DFT results

Q: What does r²SCAN+rVV10 give for CsCo2Se3 (cesium cobalt selenide) (Cmcm)?
A: The magnetic moment is 0.00 μB/atom.

Task: estimate the r2SCAN result for Li3Ce2PuS6 (lithium cerium plutonium sulfide) (C2/m).
Answer: magnetic moment 0.58 μB/atom

Task: estimate the r2SCAN result for Eu2Ta2O7 (Cmcm).
Answer: magnetic moment 1.25 μB/atom

Measurements on CoFeAlO4 (spinel, Fd-3m) find a saturation moment per atom of 0.133 μB (0 K).
Task: estimate the r²SCAN+U result for CoFeAlO4 (cobalt iron aluminum oxide) (P4_1).
Answer: magnetic moment 1.14 μB/atom